According to r²SCAN with HSE06 band edges, interstitial H in BeP2 [C2/c] (in the growth that favours it most) has a formation energy with Fermi level at valence band top (charge +1) of 1.23 eV and a formation energy with Fermi level at valence band top (charge -1) of 3.62 eV.
According to r2SCAN, the (100) surface of Rh3Te2 [Cmcm] (ending in Rh3Te2 over Rh3Te2) has a surface energy of 0.83 J/m².
According to r2SCAN, a small hole polaron in rhombohedral LaOF has a trapping energy of 0.61 eV, a level above valence band of 2.17 eV, a distortion energy of 1.56 eV and a hopping barrier of 0.14 eV.
According to r²SCAN+U, the weberite-type Ag$_2$ZnFeF$_7$(110) surface (top layer a half-occupied layer of F, then F and F, from the bulk band edges) has an electron affinity of 5.07 eV.
According to r²SCAN with HSE06 band edges, the $\mathrm{C_{O}}$ defect in tetragonal Na$_2$HgO$_2$ [I4/mmm, #139] (optimal growth conditions for forming the defect) has a formation energy with Fermi level in mid gap of 6.28 eV.
At the r²SCAN+rVV10 with HSE06 band edges level, Ni on Zn's site in CdZnSe2 [I-42d] shows an emission width at 300 K (electron capture at charge +1) of 0.26 eV.
According to r²SCAN+rVV10 with HSE06 band edges, the $\mathrm{Vac_{Se}}$ defect in triclinic ordered Sb$_2$Se$_{2.25}$S$_{0.75}$ [P$\bar{1}$, #2] (Wyckoff 2i, x = 0.02, y = 0.31, z = 0.79, growth conditions giving the defect its lowest formation energy) (remark: further charges may be stable) has a formation energy with Fermi level at valence band top (charge +2) of -0.61 eV and a formation energy with Fermi level at valence band top (charge 0) of 1.01 eV.
According to r²SCAN+rVV10 with HSE06 band edges, the $\mathrm{Se_{Mo}}$ defect in hexagonal W$_2$MoSe$_6$ [P$\bar{6}$m2, #187] (optimal growth conditions for forming the defect) has a formation energy with Fermi level at valence band top (charge +1) of 2.91 eV, a formation energy with Fermi level at valence band top (charge 0) of 3.06 eV, a formation energy with Fermi level at valence band top (charge -1) of 3.76 eV and a formation energy with Fermi level at valence band top (charge -2) of 5.03 eV.
According to r2SCAN, the tetragonal AlSbO$_4$(100) surface [I4$_1$md, #109] (top layer O, then AlSbO$_2$) has a surface energy of 1.43 J/m².
According to r2SCAN, the rh-In$_2$O$_3$(10$\bar{1}$1) surface (top layer O, then In) has a filled surface states above valence top of 0.62 eV and a tensile surface stress averaged over directions of 0.6 N/m.
According to r²SCAN+U, a chemically disordered alloy of NiZnP$_2$O$_7$ [C2/m, #12] has a mixing energy of -3.6 meV/atom, an interaction parameter of -0.079 eV per shared site, a net spin moment of 0.00 μB/atom, a density of 4.18 g/cm³ and a volume above Vegard's law of 1.2 %.
At the r2SCAN level, the neutral $\mathrm{Vac_{Cu}}$ defect in cubic Zr$_6$Cu$_7$Zn$_{16}$ [Fm$\bar{3}$m, #225] (Wyckoff position 4a at (0, 0, 0), Cu-rich limit) shows a defect formation energy of 0.89 eV.